According to hybrid DFT (HSE06), monoclinic HfTiZr<sub>2</sub>O<sub>2</sub> (Pm) (Pm order with 62% unlike pairs) has a calculated band-gap energy of 0.00 eV.
At the PBEsol0 level, monoclinic Pb<sub>3</sub>Sn<sub>2</sub>CdS<sub>6</sub> (C2/m) shows a calculated band-gap energy of 0.98 eV.
At the hybrid DFT (HSE06) level, Ni2AgS4 (P2/m) shows a calculated band-gap energy of 0.00 eV.
At the M06-HF level, cubic ordered Sc<sub>0.25</sub>Al<sub>0.75</sub>N (P-43m) shows a calculated band-gap energy of 9.95 eV.
At the hybrid DFT (HSE06) level, tetragonal Pb<sub>4</sub>SnSe<sub>3</sub>Te<sub>2</sub> (I4mm) (+2% biaxial strain in the (001) plane) shows a calculated band-gap energy of 0.76 eV.
At the HSE06+D3 level, monoclinic Cu<sub>3</sub>Al<sub>2</sub>InSe<sub>6</sub> (C2) shows a calculated band-gap energy of 1.62 eV.
According to HLE17, monoclinic W<sub>2</sub>TiS<sub>5</sub>Te (Cm) has a calculated band-gap energy of 0.37 eV.
At the OFR2 level, tetragonal LaPtPdIn<sub>2</sub> (P4/nmm) (+0.75% shear strain between [110] and [001]) shows a calculated band-gap energy of 0.00 eV.